Experimentally, BAs (F-43m) has a smallest direct gap of 4.12 eV (298 K, ellipsometry).
Task: estimate the GW (G0W0@LDA) result for w-boron monoarsenide.
Answer: calculated minimum direct band gap 2.671 eV